With DFT-PBE, we obtain for monoclinic Ba4Bi2S [P21/c] a cell volume per atom of 45.2 Å³/atom.
Calculations on Li5CuSbAs [Pmma] with r2SCAN+rVV10 yield a cell volume per atom of 16.9 Å³/atom.
With DFT-PBE, we obtain for tetragonal F4PbSn a cell volume per atom of 18.1 Å³/atom.
Calculations on tetragonal HgPd5Se [P4/mmm] with DFT-PBE yield a cell volume per atom of 17.0 Å³/atom.